DFT results

* BaAl2As2O7 (space group R32): r²SCAN B/G 2.71, P-wave velocity V_P 5.20 km/s, transverse acoustic velocity 2.58 km/s, Debye velocity 2.90 km/s, Debye temperature T_D 340 K, minimum lattice thermal conductivity κ_min 0.89 W/(m K)
* BaSc₂S₄ (space group No. 62): r²SCAN B/G 1.76, P-wave velocity V_P 5.87 km/s, transverse acoustic velocity 3.34 km/s, Debye velocity 3.71 km/s, Debye temperature T_D 390 K, minimum lattice thermal conductivity κ_min 0.87 W/(m K)
* Ni₅Si (space group No. 65): r²SCAN (remark: metallic, and in good metals electrons carry most of the heat) B/G 2.31, P-wave velocity V_P 6.49 km/s, transverse acoustic velocity 3.40 km/s, Debye velocity 3.80 km/s, Debye temperature T_D 518 K, minimum lattice thermal conductivity κ_min 1.5 W/(m K)
* Ti4RhPd3 (space group P4/mmm): r²SCAN (remark: metallic, and in good metals electrons carry most of the heat) B/G 2.77, P-wave velocity V_P 5.55 km/s, transverse acoustic velocity 2.74 km/s, Debye velocity 3.08 km/s, Debye temperature T_D 369 K, minimum lattice thermal conductivity κ_min 1.0 W/(m K)
* Sr₂ScVO₆ (space group No. 225): r²SCAN B/G 1.68, P-wave velocity V_P 7.85 km/s, transverse acoustic velocity 4.52 km/s, Debye velocity 5.02 km/s, Debye temperature T_D 649 K, minimum lattice thermal conductivity κ_min 1.8 W/(m K)
* VCo₂Zn (space group No. 225): r²SCAN (remark: metallic, and in good metals electrons carry most of the heat) B/G 1.74, P-wave velocity V_P 6.30 km/s, transverse acoustic velocity 3.59 km/s, Debye velocity 3.99 km/s, Debye temperature T_D 524 K, minimum lattice thermal conductivity κ_min 1.5 W/(m K)
* BaAgIn₂ (space group No. 63): r²SCAN (remark: metallic, and in good metals electrons carry most of the heat) B/G 2.51, P-wave velocity V_P 2.99 km/s, transverse acoustic velocity 1.52 km/s, Debye velocity 1.71 km/s, Debye temperature T_D 165 K, minimum lattice thermal conductivity κ_min 0.35 W/(m K)
* CuZnRhF₆ (space group No. 102): r²SCAN B/G 4.35, P-wave velocity V_P 5.22 km/s, transverse acoustic velocity 2.19 km/s, Debye velocity 2.48 km/s, Debye temperature T_D 322 K, minimum lattice thermal conductivity κ_min 1.0 W/(m K)
* TiMoGa (space group No. 139): r²SCAN (remark: metallic, and in good metals electrons carry most of the heat) B/G 3.11, P-wave velocity V_P 5.63 km/s, transverse acoustic velocity 2.67 km/s, Debye velocity 3.00 km/s, Debye temperature T_D 354 K, minimum lattice thermal conductivity κ_min 0.96 W/(m K)
* TaRuIrZn (space group No. 216): r²SCAN B/G 2.10, P-wave velocity V_P 5.33 km/s, transverse acoustic velocity 2.88 km/s, Debye velocity 3.21 km/s, Debye temperature T_D 391 K, minimum lattice thermal conductivity κ_min 1.0 W/(m K)
* Hf₂Ga₂Al₃ (space group No. 12): r²SCAN (remark: metallic, and in good metals electrons carry most of the heat) B/G 1.45, P-wave velocity V_P 5.35 km/s, transverse acoustic velocity 3.21 km/s, Debye velocity 3.55 km/s, Debye temperature T_D 410 K, minimum lattice thermal conductivity κ_min 0.99 W/(m K)
* CdP2O6 (space group C2/c): r²SCAN B/G 2.07, P-wave velocity V_P 4.76 km/s, transverse acoustic velocity 2.58 km/s, Debye velocity 2.88 km/s, Debye temperature T_D 358 K, minimum lattice thermal conductivity κ_min 0.97 W/(m K)
* Rh₆PtGa (space group No. 12): r²SCAN (remark: metallic, and in good metals electrons carry most of the heat) B/G 2.33, P-wave velocity V_P 5.58 km/s, transverse acoustic velocity 2.92 km/s, Debye velocity 3.27 km/s, Debye temperature T_D 404 K, minimum lattice thermal conductivity κ_min 1.1 W/(m K)
* Gd₅Sn₃O (space group No. 140): r²SCAN (remark: metallic, and in good metals electrons carry most of the heat) B/G 1.57, P-wave velocity V_P 3.93 km/s, transverse acoustic velocity 2.30 km/s, Debye velocity 2.55 km/s, Debye temperature T_D 255 K, minimum lattice thermal conductivity κ_min 0.54 W/(m K)
* CrFeP2 (space group Pmc21): r²SCAN (remark: metallic, and in good metals electrons carry most of the heat) B/G 1.14, P-wave velocity V_P 7.40 km/s, transverse acoustic velocity 4.71 km/s, Debye velocity 5.18 km/s, Debye temperature T_D 673 K, minimum lattice thermal conductivity κ_min 1.8 W/(m K)
* Ce₂Ni₇P₄ (space group No. 31): r²SCAN (remark: metallic, and in good metals electrons carry most of the heat) B/G 2.16, P-wave velocity V_P 5.63 km/s, transverse acoustic velocity 3.01 km/s, Debye velocity 3.36 km/s, Debye temperature T_D 419 K, minimum lattice thermal conductivity κ_min 1.1 W/(m K)
* Zr₂CoIrSb₂ (space group No. 6): r²SCAN B/G 1.92, P-wave velocity V_P 5.24 km/s, transverse acoustic velocity 2.90 km/s, Debye velocity 3.23 km/s, Debye temperature T_D 355 K, minimum lattice thermal conductivity κ_min 0.84 W/(m K)
* TiTaSnC (space group No. 187): r²SCAN (remark: metallic, and in good metals electrons carry most of the heat) B/G 2.22, P-wave velocity V_P 5.20 km/s, transverse acoustic velocity 2.76 km/s, Debye velocity 3.08 km/s, Debye temperature T_D 371 K, minimum lattice thermal conductivity κ_min 0.97 W/(m K)
* Na3GaSe3 (space group P21/c): r²SCAN+rVV10 B/G 2.46, P-wave velocity V_P 3.28 km/s, transverse acoustic velocity 1.69 km/s, Debye velocity 1.89 km/s, Debye temperature T_D 193 K, minimum lattice thermal conductivity κ_min 0.44 W/(m K)
* BaYSi₂ (space group No. 63): r²SCAN (remark: metallic, and in good metals electrons carry most of the heat) B/G 1.30, P-wave velocity V_P 4.90 km/s, transverse acoustic velocity 3.02 km/s, Debye velocity 3.33 km/s, Debye temperature T_D 330 K, minimum lattice thermal conductivity κ_min 0.67 W/(m K)
* Ca2Ga2O5 (space group Ima2): r²SCAN B/G 2.11, P-wave velocity V_P 7.19 km/s, transverse acoustic velocity 3.88 km/s, Debye velocity 4.33 km/s, Debye temperature T_D 561 K, minimum lattice thermal conductivity κ_min 1.6 W/(m K)
* SrV4O10 (space group P-1): r²SCAN+U B/G 2.19, P-wave velocity V_P 6.44 km/s, transverse acoustic velocity 3.43 km/s, Debye velocity 3.83 km/s, Debye temperature T_D 487 K, minimum lattice thermal conductivity κ_min 1.3 W/(m K)
* Y₃AlVS₇ (space group No. 173): r²SCAN B/G 1.63, P-wave velocity V_P 5.59 km/s, transverse acoustic velocity 3.25 km/s, Debye velocity 3.60 km/s, Debye temperature T_D 391 K, minimum lattice thermal conductivity κ_min 0.89 W/(m K)
* BaCa₂LaNi (space group No. 123): r²SCAN (remark: metallic, and in good metals electrons carry most of the heat) B/G 1.70, P-wave velocity V_P 3.50 km/s, transverse acoustic velocity 2.01 km/s, Debye velocity 2.23 km/s, Debye temperature T_D 199 K, minimum lattice thermal conductivity κ_min 0.37 W/(m K)